Within r²SCAN+rVV10, the band of the bend of CH bonded to two C (mixed with the bend of CH bonded to two C and Hf; the 7th highest in wavenumber of 7 such; 2 modes per cell) at the reacting site after the step O-H* + Hf(MeCp)2Me(OMe) → O-Hf(MeCp)2(OMe)* + CH4 on hydroxylated α-Al₂O₃(0001) slab bearing 15.3 bridging OH per square nanometer of surface (1.4 nm² cell) (remark: such values missed their lab check in r2SCAN+rVV10; the product may have lower forms) is found to have an intensity-weighted mean harmonic frequency of 744 cm^-1.
Within r²SCAN, the Cᵢ-Cᵢ complex in 4H-silicon carbide (4H polytype, charge 0, Cs symmetry, local vibrational mode: the 3rd highest of 7, mainly a stretch of C-C) is found to have a harmonic frequency of 1327 cm^-1, an ω_harm (both defect ¹²C → ¹³C) of 1297 cm^-1 and a harmonic LVM frequency ω with ¹³C instead of ¹²C at one neighbour 1.44 Å from the defect C atom of 1310 cm^-1.
C on Si's site next to Sb on Si's site in diamond cubic Si (space group Fd-3m) (charge 0, C3v symmetry, local vibrational mode: the only one, 2-fold degenerate) was studied in HSE06 at r²SCAN's lattice, where its harmonic vibrational frequency (64-site supercell, single k-point) equals 693 cm^-1.
The band of the antisymmetric Si-C stretch of CH3 bonded to Si (mixed with the rock of CH3 bonded to Si; skeletal bend at Si bonded to two C, N and O; one mode per cell) at the reacting site before the step O-H* + O-SiMe2(NMe2)* → (O)2SiMe2* + HNMe2 (earlier: SiMe2(NMe2)2 binds at O-H and loses NMe2 as HNMe2) on amorphous SiO2 with 4.1 OH per nm² (1.5 nm² cell) was studied in rev-vdW-DF2 (remark: such values missed their lab check in r2SCAN+rVV10; one small patch, and a learned potential made the glass), where its harmonic vibrational frequency equals 789 cm^-1.
O on S's site next to interstitial H in 2H-MoS2 (space group P63/mmc) (2H polytype, at the measured lattice, charge +1, C3v symmetry, local vibrational mode: the 3rd highest of 3) was studied in r²SCAN, where its harmonic frequency equals 514 cm^-1, its ω_harm (defect H → D) equals 504 cm^-1 and its harmonic wavenumber after ¹⁶O → ¹⁸O isotopic substitution of the defect's oxygen equals 495 cm^-1.
Al on Ga's site next to N on O's site in InGaZnO4 (space group P2/m) (Ga and Zn ordered in rows, charge +2, C1 but nearly Cs symmetry, local vibrational mode: the highest of 4 found about its light atoms, mainly a stretch of O-N) was studied in r²SCAN (remark: its lab check passed, but had no case like this; the defect has a further local mode, which wasn't calculated), where its harmonic frequency equals 996 cm^-1, its localised-mode wavenumber in the harmonic approximation for ¹⁵N rather than ¹⁴N on the defect's N site equals 979 cm^-1 and its harmonic wavenumber after ¹⁶O → ¹⁸O isotopic substitution of one oxygen atom 1.40 Å from the defect's nitrogen equals 971 cm^-1.
A gain peak (mostly the symmetric C-H stretch of CH3 bonded to C) in the infrared difference spectrum (after less before, reacting groups only, field normal to the surface, 20 cm-1 line width) of the step N-H* + Hf(NEtMe)4 → N-Hf(NEtMe)3* + HNEtMe on β-Si3N4(0001) with 6.0 NH2 and 6.0 NH per nm² (1.5 nm² cell) was studied in r²SCAN+rVV10 (remark: such values missed their lab check in r2SCAN+rVV10; the product may have lower forms), where its harmonic vibrational frequency equals 3010 cm^-1.
Within rev-vdW-DF2, the band of the bend of OH bonded to two Hf (the higher in wavenumber of 2 such; 2 modes per cell) at the reacting site before the step O-H* + SiMe3(NMe2) → O-SiMe3* + HNMe2 on hydroxylated monoclinic HfO₂(1̄11) with terminal and bridging OH densities of 2.3 and 2.3 nm⁻² respectively (1.3 nm² cell) (remark: such values missed their lab check in r2SCAN+rVV10) is found to have an intensity-weighted mean harmonic frequency of 1075 cm^-1.
The band of the torsion of OH bonded to Ge (the lower in wavenumber of 2 such; one mode per cell) at the reacting site after the step O-H* + SiMe3(NMe2) → O-SiMe3* + HNMe2 on Ge(100)-(2×1) with 0.5 ML OH and 0.5 ML H (one of each on every dimer, OH all on one side of the row) (1.3 nm² cell) was studied in rev-vdW-DF2 (remark: the product may have lower forms), where its harmonic vibrational frequency equals 429 cm^-1.
The Fe_Ga-Hᵢ complex in β-gallium oxide (charge +1, at a 6-fold site of Ga, Cs symmetry, local vibrational mode: the 3rd highest of 3, a bend or wag of H across its bond to O) was studied in RPBE at r²SCAN's lattice, where its harmonic frequency equals 1300 cm^-1.